compound & system & method & remark & ΔG‡ at 25 °C (maximum rise in G from the reactants or any prior minimum) [kJ mol⁻¹] \\
\hline
reaction in which H$_{2}$O$_{2}$ in water oxidizes the gallium–arsenic bond of the GaAs model cluster GaCl$_{2}$(H$_{2}$O)-AsH$_{2}$ & microsolvated by 3 additional H2O, etchant at 1 M, multistep oxidative route, not the lowest identified & r²SCAN-D4/SMD//B3LYP-D4 & this method missed its lab check; the metal has fewer neighbors than in many solids, so may react far more easily than its film; the metal may hold too few waters; ωB97M-V's barriers on metals are below measured ones & 43.9 \\